Simulation summary

thallium calcium bromide in Pm-3m, in the CsCaBr3 lattice; HSE06@PBE; computed band gap 4.30 eV
Li8S3O in Pm-3m, +2.25% equibiaxial strain in (001); PBEsol+D3(BJ); V/N 13.3 Å^3/atom
RuAl2 in I4/mmm; MACE-MPA-0 (machine-learned potential); V/N 13.8 Å^3/atom
CaGaGeH in P3m1, +2% equibiaxial strain in (0001); DFT-r2SCAN; computed min. direct gap 0.856 eV